Computed values

1. Ti₂Co₃NiSi₄ (C222, no. 21): DFT-r2SCAN Debye temperature (elastic) 575.2 K
2. Cs2NaMnH6 (P-3m1), spins parallel: DFT-PBEsol (remark: doubtful: the gap is so narrow that the bands may be crossed or inverted) theoretical energy band gap 0.05 eV